Simulation summary

[r2SCAN, quasi-harmonic to first order] CaZn7O8 (P3m1): thermal expansion coefficient along the c axis at 300 K calculated with r2SCAN = 3.7 10⁻⁶/K